compound & space group & system & theory & result \\
\hline
MgZrRh & Pnma & (001) surface, 16.3 Å film & DFT-r2SCAN & nearest-neighbor distance averaged over all atoms 2.625 Å; slab thickness between the outermost nuclei 14.59 Å; separation of the closest pair of atoms 2.455 Å \\
La2FeCoCGe2 & Cm & (010) surface, 10.1 Å film & PET-OMat-S (machine-learned potential) & surface energy γ 1.4 J m-2 \\